Task: estimate the r2SCAN+SOC result for InGa2AlN2As2 (Cm).
Answer: formation energy from the elements -0.39 eV per atom